DFT results

Crystal  Symmetry  System  measured  Theory  Onset of strong absorption (10 per μm) [eV]  Reflectance at 589 nm [%]  Refractive index at 589 nm  Extinction coefficient at 589 nm  Refractive index at 193 nm  Extinction coefficient at 193 nm
PbLaBiZrO6  R3  -  -  mBJ  4.115  14.31  2.217  0.000  2.479  1.517
SnMg2SiAs4  I-4, No. 82  (100) biaxial strain, ε∥ = +2%, ε⊥ = 0  -  hybrid DFT (HSE06)  2.480  30.14  3.425  0.169  1.732  2.357
skippenite (Bi2Se2Te)  R-3m, No. 166  -  -  r2SCAN+D3(BJ)  1.470  58.76  6.120  2.945  1.040  1.434
Ga2CaTe4  P-42m, No. 111  -  -  hybrid DFT (HSE06)  2.900  23.42  2.864  0.172  1.809  1.795
CdNaF3  R3c, No. 161  +1% uniaxial strain parallel to [11-20]  -  DD-PBE0  9.393  2.170  1.345  0.000  1.404  0.000
GaAl4P4As  R3m  -  -  TM  3.261  29.16  3.348  0.004  1.357  2.860
AgCaSb  Pnma, No. 62  -  -  MVS  1.955  42.12  4.530  0.852  1.389  1.668
ZrSrTeO6  P312, No. 149  external pressure of 9 GPa  -  DFT (r2SCAN)  4.855  10.29  1.945  0.000  2.203  0.501
rhombohedral S  R-3  -2.25% biaxial strain in the (11-20) plane, other dimensions held  unstrained S (α, orthorhombic, Fddd): refractive index = 2.0377 (at 589 nm, orthorhombic)  r2SCAN+D3(BJ)  3.102  22.77  2.825  0.002  1.493  1.369
PbZrHf2O8  P-42m, No. 111  -  -  DFT (PBEsol)  2.818  19.77  2.602  0.000  2.355  0.949
Mg2Ge3ZnO6  Pm, No. 6  fixed Mg2Sn3ZnO6 cell  -  rev-vdW-DF2  2.545  19.45  2.570  0.135  1.823  1.214
Ag3GeF7  R3m, No. 160  fixed Ag3TiF7 cell  -  hybrid DFT (HSE06)  4.434  6.510  1.685  0.000  1.634  0.454